Relaxed structures from a DFT study of gaseous MoO2H(iPr-amd); name: (N,N'-diisopropylacetamidinato)hydridodioxomolybdenum

They can include metastable forms and fragments. An ion may have rearranged or come apart. Learned potentials proposed many of the starting structures.

The neutral form of Mo(O)2H(iPr-amd) (8 C, 18 H, 1 Mo, 2 N and 2 O atoms, singlet), relaxed in ωB97X-D3(BJ):
31
pbc="F F F"
Mo -1.471 1.241 0.03
O -2.813 1.453 -0.958
O -1.813 1.446 1.666
H -0.692 2.725 -0.237
C -1.159 -2.011 2.027
C -1.481 -1.963 0.532
C -2.985 -1.968 0.275
N -0.914 -0.77 -0.09
C 0.368 -0.532 -0.352
C 1.483 -1.531 -0.252
N 0.499 0.738 -0.692
C 1.767 1.413 -0.945
C 1.601 2.403 -2.095
C 2.279 2.089 0.328
H -1.557 -1.114 2.526
H -1.609 -2.901 2.494
H -0.072 -2.046 2.203
H -1.043 -2.846 0.033
H -3.463 -1.105 0.766
H -3.443 -2.885 0.677
H -3.199 -1.906 -0.802
H 2.062 -1.542 -1.187
H 1.1 -2.54 -0.059
H 2.165 -1.249 0.563
H 2.502 0.649 -1.255
H 1.248 1.891 -3.003
H 0.865 3.176 -1.83
H 2.559 2.898 -2.321
H 1.557 2.848 0.669
H 2.412 1.357 1.141
H 3.246 2.585 0.148

The cation of Mo(O)2H(iPr-amd) (8 C, 18 H, 1 Mo, 2 N and 2 O atoms, charge +1, doublet), relaxed in ωB97X-D3(BJ):
31
pbc="F F F"
Mo -0.715 1.488 -0.763
O -1.368 1.333 -2.265
O -0.69 3.096 0.145
H -0.986 4.001 -0.018
C -2.049 -1.051 2.375
C -2.198 -0.88 0.865
C -3.443 -0.085 0.487
N -1.031 -0.168 0.322
C 0.179 -0.663 0.039
C 0.648 -2.048 0.322
N 0.887 0.3 -0.563
C 2.219 0.198 -1.179
C 2.348 1.326 -2.196
C 3.298 0.254 -0.1
H -1.99 -0.07 2.87
H -2.917 -1.592 2.78
H -1.146 -1.624 2.634
H -2.249 -1.869 0.379
H -3.41 0.922 0.936
H -4.346 -0.585 0.864
H -3.543 0.009 -0.606
H 1.401 -2.366 -0.411
H -0.192 -2.755 0.325
H 1.114 -2.063 1.32
H 2.273 -0.767 -1.711
H 1.574 1.254 -2.977
H 2.269 2.307 -1.697
H 3.328 1.286 -2.691
H 3.25 1.211 0.444
H 3.191 -0.564 0.628
H 4.294 0.167 -0.559

The anion of Mo(O)2H(iPr-amd) (8 C, 18 H, 1 Mo, 2 N and 2 O atoms, charge -1, doublet), relaxed in ωB97X-D3(BJ):
31
pbc="F F F"
Mo -1.554 1.018 0.985
O -1.818 2.648 0.496
O -2.986 0.096 1.242
H -0.785 1.118 2.526
C -1.127 -2.643 2.045
C -0.655 -2.316 0.625
C -1.705 -2.737 -0.411
N -0.407 -0.898 0.528
C 0.578 -0.304 -0.118
C 1.711 -1.001 -0.838
N 0.444 1.011 -0.066
C 1.272 1.968 -0.76
C 0.573 2.435 -2.044
C 1.555 3.153 0.167
H -2.036 -2.061 2.263
H -1.345 -3.72 2.156
H -0.357 -2.357 2.779
H 0.274 -2.892 0.436
H -2.618 -2.142 -0.25
H -1.951 -3.811 -0.329
H -1.341 -2.539 -1.434
H 1.701 -0.736 -1.908
H 1.639 -2.092 -0.753
H 2.682 -0.682 -0.427
H 2.243 1.511 -1.039
H 0.4 1.584 -2.724
H -0.406 2.864 -1.778
H 1.169 3.195 -2.58
H 0.598 3.597 0.481
H 2.084 2.813 1.072
H 2.168 3.921 -0.337

The neutral form of Mo(O)H(iPr-amd) (8 C, 18 H, 1 Mo, 2 N and 1 O atoms, triplet), relaxed in ωB97X-D3(BJ):
30
pbc="F F F"
Mo 0.027 0.921 1.765
O 0.677 1.974 2.885
H -1.401 0.143 2.368
C 0.46 -2.856 0.949
C 1.56 -1.824 0.689
C 2.565 -1.775 1.837
N 1.001 -0.488 0.525
C 0.358 -0.039 -0.551
C 0.186 -0.802 -1.835
N -0.166 1.166 -0.326
C -1.081 1.862 -1.222
C -2.521 1.384 -1.017
C -0.948 3.362 -0.969
H -0.107 -2.579 1.852
H 0.888 -3.86 1.098
H -0.25 -2.908 0.109
H 2.104 -2.098 -0.232
H 3.037 -2.758 1.99
H 3.352 -1.033 1.636
H 2.057 -1.488 2.773
H 0.365 -0.141 -2.694
H 0.872 -1.655 -1.891
H -0.846 -1.177 -1.91
H -0.781 1.659 -2.266
H -2.618 0.304 -1.208
H -3.212 1.915 -1.69
H -2.833 1.569 0.023
H -1.216 3.592 0.076
H -1.617 3.935 -1.629
H 0.086 3.696 -1.135

The cation of Mo(O)H(iPr-amd) (8 C, 18 H, 1 Mo, 2 N and 1 O atoms, charge +1, doublet), relaxed in ωB97X-D3(BJ):
30
pbc="F F F"
Mo 0.209 1.171 1.453
O 0.525 2.612 0.736
H -0.232 1.268 3.113
C -2.304 1.255 -1.444
C -2.43 0.405 -0.181
C -3.28 1.075 0.893
N -1.097 0.144 0.386
C -0.175 -0.732 -0.053
C -0.399 -1.777 -1.091
N 0.969 -0.48 0.591
C 2.313 -0.986 0.27
C 2.809 -0.386 -1.045
C 3.223 -0.645 1.445
H -1.837 2.226 -1.211
H -3.3 1.45 -1.868
H -1.701 0.757 -2.218
H -2.867 -0.576 -0.431
H -4.299 1.248 0.519
H -3.342 0.453 1.798
H -2.856 2.057 1.165
H 0.382 -2.546 -1.053
H -1.384 -2.244 -0.951
H -0.386 -1.309 -2.087
H 2.235 -2.082 0.179
H 2.156 -0.653 -1.89
H 3.819 -0.756 -1.272
H 2.856 0.713 -0.974
H 3.313 0.45 1.56
H 4.237 -1.036 1.276
H 2.843 -1.076 2.384

The anion of Mo(O)H(iPr-amd) (8 C, 18 H, 1 Mo, 2 N and 1 O atoms, charge -1, doublet), relaxed in ωB97X-D3(BJ):
30
pbc="F F F"
Mo -0.929 1.413 1.08
O -1.742 2.898 1.136
H -1.215 0.439 2.543
C 2.83 0.735 0.98
C 2.128 1.285 -0.267
C 2.309 2.8 -0.365
N 0.703 1.013 -0.261
C 0.164 -0.17 -0.57
C 0.967 -1.398 -0.94
N -1.149 -0.168 -0.367
C -2.013 -1.319 -0.542
C -1.922 -2.297 0.635
C -3.443 -0.802 -0.703
H 2.335 1.147 1.875
H 3.9 1.01 0.995
H 2.755 -0.362 1.034
H 2.594 0.827 -1.164
H 3.375 3.084 -0.345
H 1.852 3.182 -1.291
H 1.789 3.274 0.484
H 0.371 -2.085 -1.557
H 1.878 -1.126 -1.492
H 1.273 -1.941 -0.03
H -1.737 -1.857 -1.473
H -0.914 -2.733 0.721
H -2.646 -3.125 0.525
H -2.128 -1.746 1.566
H -3.705 -0.208 0.188
H -4.164 -1.63 -0.816
H -3.516 -0.139 -1.58

The neutral form of MoO2(iPr-amd) (8 C, 17 H, 1 Mo, 2 N and 2 O atoms, doublet), relaxed in ωB97X-D3(BJ):
30
pbc="F F F"
Mo -0.979 -1.701 0.064
O 0.227 -2.891 -0.002
O -2.588 -2.214 0.169
C 1.057 -0.347 -2.863
C -0.248 0.329 -2.437
C -1.425 -0.114 -3.302
N -0.551 0.014 -1.047
C -0.093 0.663 0.02
C 0.694 1.941 -0.04
N -0.413 0.001 1.128
C 0.051 0.283 2.481
C 1.49 -0.2 2.667
C -0.906 -0.391 3.461
H 1.288 -0.129 -3.918
H 0.974 -1.439 -2.741
H 1.905 -0.007 -2.248
H -0.135 1.423 -2.532
H -1.576 -1.202 -3.208
H -2.353 0.385 -2.985
H -1.241 0.118 -4.362
H 0.85 2.365 0.958
H 0.166 2.675 -0.664
H 1.674 1.751 -0.501
H 0.005 1.374 2.648
H 1.553 -1.28 2.456
H 2.178 0.319 1.98
H 1.837 -0.023 3.697
H -0.614 -0.178 4.5
H -0.89 -1.484 3.317
H -1.937 -0.043 3.302

The cation of MoO2(iPr-amd) (8 C, 17 H, 1 Mo, 2 N and 2 O atoms, charge +1, singlet), relaxed in ωB97X-D3(BJ):
30
pbc="F F F"
Mo 0.435 -1.517 1.042
O 1.933 -1.978 1.563
O -0.652 -2.622 1.613
C -0.886 0.993 3.241
C -0.282 1.553 1.958
C 1.026 2.301 2.199
N -0.052 0.419 1.047
C -0.073 0.421 -0.299
C -0.416 1.625 -1.115
N 0.226 -0.788 -0.806
C 0.254 -1.217 -2.215
C -1.166 -1.435 -2.73
C 1.108 -2.479 -2.278
H -0.179 0.3 3.729
H -1.096 1.804 3.952
H -1.827 0.457 3.041
H -1.016 2.218 1.474
H 1.458 2.687 1.263
H 0.854 3.155 2.87
H 1.768 1.638 2.673
H -1.501 1.802 -1.042
H 0.101 2.51 -0.721
H -0.151 1.481 -2.168
H 0.751 -0.42 -2.792
H -1.768 -0.515 -2.672
H -1.672 -2.22 -2.145
H -1.139 -1.755 -3.782
H 0.646 -3.286 -1.683
H 2.126 -2.293 -1.903
H 1.186 -2.84 -3.313

The anion of MoO2(iPr-amd) (8 C, 17 H, 1 Mo, 2 N and 2 O atoms, charge -1, singlet), relaxed in ωB97X-D3(BJ):
30
pbc="F F F"
Mo -0.706 -1.763 0.025
O 0.882 -2.458 -0.11
O -2.146 -2.712 0.127
C 0.947 -0.194 -2.86
C -0.393 0.406 -2.421
C -1.536 -0.113 -3.293
N -0.71 0.077 -1.042
C -0.14 0.64 0.022
C 0.918 1.718 -0.042
N -0.541 0.039 1.142
C -0.013 0.32 2.465
C 1.378 -0.291 2.67
C -1.008 -0.234 3.484
H 1.126 -0.022 -3.936
H 0.941 -1.275 -2.652
H 1.789 0.24 -2.298
H -0.348 1.508 -2.535
H -1.639 -1.199 -3.135
H -2.487 0.359 -3.003
H -1.348 0.083 -4.362
H 0.906 2.334 0.868
H 0.765 2.366 -0.916
H 1.913 1.255 -0.128
H 0.052 1.418 2.61
H 1.337 -1.364 2.425
H 2.124 0.166 2.001
H 1.722 -0.158 3.711
H -0.657 -0.076 4.518
H -1.137 -1.314 3.305
H -1.992 0.245 3.362
